{"formula": "interstitial hydrogen in amorphous InGaZnO4", "xc": "HSE06 (relaxed in HSE06)", "remark": "a learned potential made the glass; not checked against measurements; only 19 of 64 sites gave a value; in r2SCAN it would probably ionise first at some sites; a larger cell would probably lower r2SCAN's barrier at most sites", "SD over sites of the lowest one-hop barrier from H on a metal to a hydroxyl, charge state -1 [eV]": 0.38}
{"formula": "O-vacancy defect in an a-Ga-Zn-O film composition of Ga:Zn = 1:1 (atomic)", "xc": "DD-PBE0", "remark": "a learned potential made the glass; not checked against measurements; in r2SCAN it would probably ionise first at most sites; a larger cell would probably lower r2SCAN's barrier at some sites", "standard deviation over sites of the lowest single-hop vacancy migration barrier, charge 0 [eV]": 0.55}